First-principles data

Q: What does r2SCAN+SOC give for InGaAsBi [#160]?
A: The volume is 30 Å³/atom.